With DFT-r2SCAN, we obtain for Zn3CuLa (P6_3/mmc) a La 5d orbital occupancy per atom of 3.3, an occupied La 5d band centre relative to EF of -1.90 eV, a La 4f orbital occupancy per atom of 0.2, an occupied La 4f band centre relative to EF of -1.56 eV, a Cu 3d orbital occupancy per atom of 9.8 and an occupied Cu 3d band centre relative to EF of -3.21 eV. Calculations on CoSmH6 (R-3m) with DFT-HSE06 (remark: 4f levels left out) yield a calculated direct gap Eg^dir of 3.57 eV. Calculations on C14H6CrO6S (P-1) with r2SCAN+rVV10 shifted to the HSE06 gap yield a refractive index extrapolated to infinite wavelength of 2.06, an electronic dielectric constant of 4.23, a refractive index at a wavelength of 589 nm of 2.43, a birefringence Δn at long wavelengths of 0.516, a birefringence at 589 nm of 1.186 and an absorption threshold for vertical transitions at α = 1 μm⁻¹ of 2.26 eV. Calculations on BiGdO2S (P3m1) with DFT-r2SCAN yield a Gd–O nearest-neighbor distance of 2.31 angstrom, a Bi–O nearest-neighbor distance of 2.34 angstrom and a Gd–S nearest-neighbor distance of 2.90 angstrom. Calculations on CmAuAl4Ge2 (R-3m) with DFT-r2SCAN yield a calculated band gap with SOC of 0.00 eV. With DFT-r2SCAN, we obtain for Hg3Li5 (Cmmm) a Fermi-level DOS projected onto Hg 5d orbitals (per eV per Hg atom) of 0.010. Calculations on Pd5Mn2As (Pbam) with DFT-r2SCAN yield a Fermi-level DOS projected onto Mn 3d orbitals (per eV per Mn atom) of 0.098, a Fermi-level DOS projected onto Pd 4d orbitals (per eV per Pd atom) of 0.30, a Fermi-level DOS projected onto As 4s orbitals (per eV per As atom) of 0.13 and a Fermi-level DOS projected onto As 4p orbitals (per eV per As atom) of 0.48. With r2SCAN+rVV10 shifted to the HSE06 gap, we obtain for FeK3As2 (Ibam) a calculated optical absorption onset relative to Eg of 0.26 eV, an absorption threshold for vertical transitions at α = 10 μm⁻¹ of 1.84 eV, an absorption coefficient at 589 nm from direct transitions of 27 per μm and an ideal solar conversion efficiency of a 0.5 micron thick PV cell without phonon-assisted absorption of 24.8 %. With DFT-r2SCAN, we obtain for BiReO4(OH)2 (P1) an electron band mass of 1.60 m₀. Calculations on CoNa4Br6 (Cc) with r2SCAN+U+rVV10 yield a magnetic moment of 0.00 μ_B/atom. With DFT-r2SCAN, we obtain for VUNaO6 (P2_1/c) a sodium electric field gradient (Vzz) of -0.80 ×10²¹ V/m², a (Vxx − Vyy)/Vzz at the Na site of 0.56, a magnitude of the Na quadrupole coupling constant of 2.02 MHz, a Na NQR frequency ν_NQR (highest line) of 1.06 MHz, a uranium electric field gradient (Vzz) of 91.0 ×10²¹ V/m² and a (Vxx − Vyy)/Vzz at the U site of 0.32. With r2SCAN+U, we obtain for elpasolite CeKCs2F6 a single-crystal elastic constant C11 of 68.4 GPa, a single-crystal elastic constant C12 of 13.1 GPa and a single-crystal elastic constant C44 of 9.2 GPa. Calculations on Pt2NdGe2 (I4/mmm) with DFT-r2SCAN yield a ħω_p (intraband, unscreened) of 5.24 eV, a smallest eigenvalue of the unscreened plasma frequency tensor of 4.76 eV, a lowest-energy plasmon of 14.67 eV, a plasmonic quality factor −ε1/ε2 at 633 nm of 0.19, a solar absorptance αs (opaque) of 41 % and a visible light transmittance of a 10 nm film of 41 %. Calculations on Cd2Sb2O7 (Imma) with DFT-r2SCAN yield a ⟨q_Bader⟩(Cd) of 1.38 e, a ⟨q_Bader⟩(Sb) of 3.13 e and a ⟨q_Bader⟩(O) of -1.29 e. With DFT-r2SCAN, we obtain for InPdYb (P-62m) a Fermi-level DOS projected onto Yb 5d orbitals (per eV per Yb atom) of 0.52, a Fermi-level DOS projected onto Yb 4f orbitals (per eV per Yb atom) of 1.17, a Fermi-level DOS projected onto Pd 4d orbitals (per eV per Pd atom) of 0.22, a Fermi-level DOS projected onto In 5s orbitals (per eV per In atom) of 0.042 and a Fermi-level DOS projected onto In 5p orbitals (per eV per In atom) of 0.72. Calculations on AuBaSb3 (P2_1/m) with r2SCAN+rVV10 yield an E_form of -0.55 eV atom⁻¹.